DFT results

Formula	Symmetry	Functional	Calculated band gap [eV]
Sr5Cr2N6	C2/c	r²SCAN	0.23
rhombohedral C3Lu2N6	R32	r²SCAN	4.05
orthorhombic Cu3SiSr4	Pmm2	r²SCAN	0.00
trigonal H6LaNaNi	P3m1	HSE06	1.87
C3H5CuN4S	P21/c	HSE06	3.79
tetragonal N2SnSr	I-42d	HSE06	2.18
orthorhombic OPPuSi	Pmc21	HSE06	0.00
trigonal ordered Cs1.5K0.5NaAs	P3m1	HSE06	0.87
KNaPaBr6	P-31c	HSE06	3.40
Ba3FeSbO7	I4mm	HSE06	2.47
tetragonal Au4Si	I-42m	HSE06	0.00
rhombohedral Ca3NiPd8	R-3m	r²SCAN	0.00